{"formula": "GaAlP2", "sg": "P-4m2", "xc": "RPA@r2SCAN", "energy of formation [eV/atom]": -0.7}
{"formula": "Cu₃HfS₄", "sg": "P4̄3m, no. 215", "xc": "SCAN", "remark": "doubtful: it includes the strain energy of another functional's geometry", "energy of formation [eV/atom]": -0.7}
{"formula": "NiAs-type NbS", "sg": "P6₃/mmc, no. 194", "xc": "rMS-RPBEl", "energy of formation [eV/atom]": -0.8}
{"formula": "Ti6CuPd", "sg": "Pm-3", "xc": "PBEsol", "energy of formation [eV/atom]": -0.2}